First-principles data

crystal & symmetry & case & theory & density of states within about 0.2 eV of the Fermi level [states/eV per atom] \\
\hline
AuAg2Bi4 & C2/m & on the lattice of AuAg2Sn4 & mBEEF & 0.370 \\